* Ti4Fe2Ir4Pd2ZnGa3 in Fmm2, orthorhombic: r²SCAN average distance from Ga to its 14 nearest neighbors 2.807 angstrom